## Mg3Zn3S2Se4 (P-4m2, tetragonal), 1 + 1 superlattice
DFT (r2SCAN) results
ρ: 3.861 g/cm³
avg. NN distance r_NN: 2.439 Å
a-axis length: 4.032 Å
lattice constant c: 17.17 Å
average nearest-neighbor distance around Zn (CN = 4): 2.433 Å
average nearest-neighbor distance around Mg (CN = 4): 2.513 Å

## HfTiC2 (P4/mmm, tetragonal)
r2SCAN+rVV10 results
electronic DOS in a window of about ±0.4 eV centered on the Fermi energy: 0.136 states/eV per atom

## GeSiO4 (P21)
DFT (PBE) results
remark: doubtful
harmonic average of the effective mass of holes over crystal directions: 2.801 m₀

## B2 CsI
DFT (PBEsol) results
electron effective mass m*: 0.27 m₀
experiment: electron mass 0.96 m_e (CsCl type, polaron mass)

## Ta2W2CN (P2/m, monoclinic)
SCAN results
electronic DOS in a window of about ±0.4 eV centered on the Fermi energy: 0.441 states/eV per atom

## In2MnAlO6 (P-3m1), 2 + 2 superlattice
RPBE results
calculated E_g: 0.00 eV

## Sb2Se2Te, two-dimensional (2D) nanosheet
PET-MAD-S 1.6+D3(BJ) (machine-learned potential) results
heat of formation: -0.18 eV/atom

## Zr2S2SeTe (Cm, monoclinic)
r2SCAN+D3(BJ) results
volume: 25.7 Å3/atom